| compound | space group | case | method | lowest ω_opt(Γ) (< 0 if imaginary) [cm⁻¹] |
|---|---|---|---|---|
| rhombohedral MoV2TaO6 | #146 | external pressure of 5 GPa | SevenNet-l3i5 (machine-learned potential) | 133.7 |